{"compound": "Co2CuAg4Al", "space_group": "P4mm", "method": "BEEF-vdW", "density of states N(E) averaged over approximately EF ± 0.4 eV [states/eV per atom]": 0.726, "maximum local spin moment [μB]": 1.795}
{"compound": "Sc5SiTe4", "space_group": "I4/m", "system": "Al atom occupying a Si lattice site, on 1 of 4 sublattice sites", "method": "HSE", "density of states N(E) averaged over approximately EF ± 0.4 eV [states/eV per atom]": 0.409}
{"compound": "Mo3S5Te", "space_group": "Cm", "system": "sheet, 1 layer", "method": "r2SCAN+SOC", "remark": "doubtful", "E_vac − E_VBM [eV]": 5.37}
{"compound": "ZrWMo2S8", "space_group": "P3m1", "system": "neutral Mo vacancy (site 1 of 2), 36-atom supercell", "method": "GFN1-xTB (tight binding)", "remark": "doubtful: it relaxed to a cell whose proportions differ from the given one's by over 8%", "density of states N(E) averaged over approximately EF ± 0.4 eV [states/eV per atom]": 0.282}
{"compound": "HfCu2", "space_group": "P6/mmm", "system": "(10-11) facet, 11.2 Å slab", "method": "HSEsol", "density of states N(E) averaged over approximately EF ± 0.2 eV [states/eV per atom]": 0.521}
{"compound": "TaWN", "space_group": "P31m", "system": "S substituting for N (site 2 of 2), 1 in 9", "method": "LDA", "density of states N(E) averaged over approximately EF ± 0.4 eV [states/eV per atom]": 0.504}
{"compound": "CuInSn", "space_group": "R-3m", "method": "r2SCAN+SOC", "remark": "doubtful: it includes the strain energy of another functional's geometry", "formation energy [eV per atom]": -0.01}
{"compound": "HfTiNbPd", "space_group": "P4mm", "system": "(110) facet, 6.9 Å slab", "method": "HSE", "density of states N(E) averaged over approximately EF ± 0.2 eV [states/eV per atom]": 0.842}